Computed values

1. gas-phase encounter complex of MoO2Br2 and Si(CH3)(OSiH3)3 leading to MoO2(CH3)Br and SiBr(OSiH3)3, singlet; second reactant: a molecular model of a methyl; surface modeled: a low-k organosilicate: PW6B95-D3(BJ)//ωB97X-D3(BJ) (remark: not checked against measurements) relative enthalpy ΔH at 298 K (isolated reactants taken as zero) -37.3 kJ/mol
2. reactant complex for gas-phase abstraction from AlH(CH3)2 by NH2 to give AlH(CH2)(CH3) and NH3, spin doublet: r2SCAN-D4//ωB97X-D3(BJ) (remark: not checked against measurements) relative enthalpy ΔH at 298 K (isolated reactants taken as zero) -148.2 kJ/mol
3. product complex of the gas-phase ligand exchange Ru(Me-amd)2(CO)2 + Al(CH3)3 → Ru(Me-amd)(CH3)(CO)2 + Al(Me-amd)(CH3)2, singlet; Me-amd: N,N'-dimethylacetamidinate: ωB97M-V//ωB97X-D3(BJ) (remark: not checked against measurements) relative enthalpy ΔH at 298 K (isolated reactants taken as zero) -191.2 kJ/mol
4. reactant complex of the gas-phase reaction Si(CH3)3(NHSi(CH3)3) + Si(OH)(OSiH3)3 → Si(OH)(CH3)3 + Si(CH3)3(NHSi(OSiH3)3), singlet; second reactant: a molecular model of a lone silanol; surface modeled: silica: PBE0-D3(BJ)//ωB97X-D3(BJ) (remark: not checked against measurements) relative enthalpy ΔH at 298 K (isolated reactants taken as zero) -49.2 kJ/mol
5. reactant complex of the gas-phase abstraction Rh(acac)(cod) + OH → Rh(CH3C(O)CHC(CH2)O)(cod) + H2O, doublet; acac: acetylacetonate, cod: 1,5-cyclooctadiene: PBE0-D3(BJ)//ωB97X-D3(BJ) (remark: not checked against measurements) relative enthalpy ΔH at 298 K (isolated reactants taken as zero) -128.9 kJ/mol
6. reactant complex of the gas-phase reaction CoCp(CO) + Si(OH)(CH3)(OSiH3)2 → CoH(OSi(CH3)(OSiH3)2)Cp(CO), triplet; second reactant: a molecular model of a silanol beside a methyl; surface modeled: a low-k organosilicate: PBE0-D3(BJ)//ωB97X-D3(BJ) (remark: not checked against measurements) relative enthalpy ΔH at 298 K (isolated reactants taken as zero) -41.1 kJ/mol
7. reactant complex for gas-phase abstraction from MoO2Br2 by CH3 to give MoO2Br and CH3Br, spin doublet: r2SCAN-D4//ωB97X-D3(BJ) (remark: not checked against measurements) relative enthalpy ΔH at 298 K (isolated reactants taken as zero) -6.1 kJ/mol
8. product-side complex on the gas-phase ligand-exchange pathway from Ni(CH2CHCH2)2 + Si2H6 to NiH(CH2CHCH2) + CH2CHCH2SiH2SiH3, spin multiplicity 1: PBE0-D3(BJ)//ωB97X-D3(BJ) (remark: not checked against measurements) relative enthalpy ΔH at 298 K (isolated reactants taken as zero) -21.9 kJ/mol
9. product-side complex on the gas-phase ligand-exchange pathway from HfCl4 + AlI3 to HfCl3I + AlClI2, spin multiplicity 1: ωB97M-V//ωB97X-D3(BJ) (remark: not checked against measurements) relative enthalpy ΔH at 298 K (isolated reactants taken as zero) -83.7 kJ/mol
10. product adduct of the vapor-phase abstraction step MoOF4 + SiH3 → MoOF3 + SiH3F, spin doublet: PW6B95-D3(BJ)//ωB97X-D3(BJ) (remark: not checked against measurements) relative enthalpy ΔH at 298 K (isolated reactants taken as zero) -258.3 kJ/mol
11. the reactant complex of the gas-phase ligand exchange MoCp(CO)2(NO) + AlCl3 → MoCl(CO)2(NO) + AlCpCl2, singlet: ωB97M-V//ωB97X-D3(BJ) (remark: not checked against measurements) relative enthalpy ΔH at 298 K (isolated reactants taken as zero) -68.1 kJ/mol
12. the product complex of the gas-phase protolysis NbF5 + HCl → NbClF4 + HF, singlet: PW6B95-D3(BJ)//ωB97X-D3(BJ) (remark: not checked against measurements) relative enthalpy ΔH at 298 K (isolated reactants taken as zero) -0.1 kJ/mol